Sc in place of Al paired with Sc in place of Al at the 180° domain wall on (21-30) in wurtzite AlN, an IDB* with a kink every 2½ cells, whose step moves those kinks, charge 0, defect at (0.333, 0.667, 0) and (-0.667, -0.333, 0) of the non-polar parent's cell, one defect per 82 Å² of wall by PBEsol on r²SCAN+rVV10 geometries (remark: not checked against measurements) => largest overall uphill energy for the domain wall to get past the defect, easier of the two directions 1.016 eV, overall energy barrier for the domain wall to pass the defect, harder direction 1.023 eV, domain-wall motion barrier without the defect, for the same wall area 0.940 eV
yttrium replacing hafnium paired with a vacancy of oxygen at the 180-degree domain wall on (010) in polar orthorhombic (Pca21) HfO<sub>2</sub>, Pbca-like wall with tetragonal mode reversed and polar layers in registry, q = +1, defect pair at (0, 0, 0) and (-0.25, -0.25, -0.25) in the nonpolar parent cell, 3-fold coordinated O site, one pair per 53 Å² of wall, wall motion with O passing through the cation plane by r²SCAN+rVV10 (remark: not checked against measurements; a well on the path isn't counted; uncorrected for its images' field, which can attract the wall) => largest overall uphill energy for the domain wall to get past the defect, easier of the two directions 0.928 eV, overall energy barrier for the domain wall to pass the defect, harder direction 1.609 eV